Simulation summary

With optB86b-vdW, we obtain for a bilayer of α-In2Se3 (fourfold side down) on α-In2Se3 (fourfold side up) sliding from AcBbA BcCaB to AcBbA CaAbC stacking (at -1% biaxial strain, sites lettered from the bottom, anions in capitals) (remark: not checked against measurements; a layer's own planes slip at some shifts, so it may keep its form only by symmetry; sensitive to the choice of valence shells) a shear domain wall energy (Frenkel-Kontorova model) of 0.617 eV/nm, a tensile domain wall energy (Frenkel-Kontorova model) of 1.150 eV/nm and a domain wall width w_tensile (FK model) of 6.50 nm.